hexagonal potassium antimonide / PBE+D3(BJ) / electron effective mass m* 0.12 m₀
In2BPAs2 (I-4m2) / GGA-PBE / formation enthalpy 0.10 eV atom⁻¹
A15 V$_3$Pt / optB88-vdW / calculated energy band gap 0.00 eV [observed: band gap = 0 eV (A15, a metal, no gap)]
hcp Cd (P63/mmc) / GGA-PBEsol / N(E) within ~0.2 eV of E$_F$ 0.231 states/eV per atom / ⟨v$_F$⟩ 13.44 10⁵ m/s / free-carrier plasma energy averaged over all directions 8.002 eV / in-plane Drude plasma frequency 7.626 eV / unscreened plasma frequency along c 8.707 eV / directionally averaged resistivity–mean free path product 11.87 10⁻¹⁶ Ω m²